Calculated properties

rMS-RPBEl predicts that CdAt2 in R-3m (remark: doubtful: it includes the strain energy of another functional's geometry) has a heat of formation of -0.70 eV atom⁻¹.
PET-OMAD-S (machine-learned potential) predicts that orthorhombic NbTa<sub>2</sub>W<sub>3</sub> in Cmm2, orthorhombic has a heat of formation of -0.01 eV atom⁻¹.
r2SCAN+D3(BJ) predicts that orthorhombic K<sub>2</sub>CdFCl<sub>3</sub> in Immm, orthorhombic has a heat of formation of -2.15 eV atom⁻¹.
BEEF-vdW gives cubic MgTiPd<sub>2</sub> in Fm-3m, cubic a heat of formation of -0.57 eV atom⁻¹.
OFR2 gives tetragonal Lu<sub>4</sub>CNO<sub>2</sub> in I4/mmm, tetragonal (remark: doubtful: it includes the strain energy of another functional's geometry) a heat of formation of -2.26 eV atom⁻¹.
r2SCAN+SOC gives orthorhombic Cu<sub>2</sub>PbTe<sub>3</sub> in Imm2, orthorhombic a heat of formation of -0.13 eV atom⁻¹.
GAM predicts that tetragonal InGaSbN in P4/nmm, tetragonal has a heat of formation of 0.56 eV atom⁻¹.
TM gives rhombohedral ordered In<sub>0.8</sub>Al<sub>0.2</sub>As<sub>0.6</sub>Sb<sub>0.4</sub> in R3m, rhombohedral (remark: doubtful: it includes the strain energy of another functional's geometry) a heat of formation of -0.09 eV atom⁻¹.
r2SCAN+rVV10 gives orthorhombic Ga<sub>3</sub>B<sub>2</sub>As<sub>5</sub> in Imm2, orthorhombic (remark: doubtful: it includes the strain energy of another functional's geometry) a heat of formation of -0.18 eV atom⁻¹.
PET-OMAD-S (machine-learned potential) predicts that orthorhombic AgPS<sub>3</sub> in Immm, orthorhombic has a heat of formation of 0.00 eV atom⁻¹.
vdW-DF3-opt1 predicts that Ir2CuPtAl4 in C222 has a heat of formation of -0.79 eV atom⁻¹.
AM05 predicts that V2Ru3Ir3 in P-6m2 (remark: doubtful: it includes the strain energy of another functional's geometry) has a heat of formation of -0.32 eV atom⁻¹.
PET-MAD-S 1.6 (machine-learned potential) gives rhombohedral Na<sub>3</sub>HgF<sub>6</sub> in R3, rhombohedral a heat of formation of -2.29 eV atom⁻¹.
DFT-r2SCAN predicts that monoclinic RbMgAuSe<sub>2</sub> in P2/c, monoclinic has a heat of formation of -1.11 eV atom⁻¹.
RPA@r2SCAN gives cubic Ag<sub>3</sub>Pd in Pm-3m, cubic a heat of formation of -0.06 eV atom⁻¹.
PET-OMAD-S (machine-learned potential) gives rhombohedral Sb<sub>3</sub>AlPAs<sub>3</sub> in R3m, rhombohedral (remark: doubtful: it relaxed to a cell whose proportions differ from the given one's by over 8%) a heat of formation of 0.09 eV atom⁻¹.
DFT-r2SCAN gives hexagonal YNi<sub>2</sub>Zn<sub>3</sub> in P6/mmm, hexagonal a heat of formation of -0.41 eV atom⁻¹.
OFR2 predicts that rhombohedral Sc<sub>2</sub>Rh<sub>3</sub>Ge in R-3m, rhombohedral (remark: doubtful: it includes the strain energy of another functional's geometry) has a heat of formation of -0.86 eV atom⁻¹.
DFT (LDA) predicts that LiCa2AsO in P4/mmm has a heat of formation of -2.08 eV atom⁻¹.
DFT-HSE06 predicts that orthorhombic Na<sub>2</sub>HgSiS<sub>2</sub>Se<sub>2</sub> in Fmm2, orthorhombic has a heat of formation of -0.80 eV atom⁻¹.
DFT-PBEsol gives tetragonal Au<sub>3</sub>InSb<sub>2</sub> in I4/mmm, tetragonal a heat of formation of -0.09 eV atom⁻¹.
PET-MAD-S 1.6+D3(BJ) (machine-learned potential) gives monoclinic MgCu<sub>2</sub>SiSeTe<sub>3</sub> in Cm, monoclinic a heat of formation of -0.40 eV atom⁻¹.
MACE-MPA-0 (machine-learned potential) predicts that Ce3FeN in Pm-3m (remark: not the ground state) has a heat of formation of -0.38 eV atom⁻¹.
DFT-HSE06 predicts that cubic Ba<sub>3</sub>MgO<sub>4</sub> in Pm-3m, cubic has a heat of formation of -2.23 eV atom⁻¹.